DFT results

the reaction CH3OH* → CH3O* + H* on Mo(110) precovered with 1.7 C6H6 per nm², 1.75 nm² cell by r²SCAN+rVV10//rev-vdW-DF2 (remark: not checked against measurements) -> energy change of the surface reaction, each species adsorbed on its own -1.67 eV
the reaction CHCCHCHCCH2C* → CHCCHCHC* + CH2C* on Ir(100) by rev-vdW-DF2 (remark: not checked against measurements) -> energy change of the surface reaction, each species adsorbed on its own 0.19 eV